First-principles data

## AgP2O6 (Cmcm)
DFT-r2SCAN results
field gradient Vzz (Ag): -9.46 ×10²¹ V/m²
field gradient's asymmetry (Ag): 0.24
field gradient Vzz (P): -6.99 ×10²¹ V/m²
field gradient's asymmetry (P): 0.27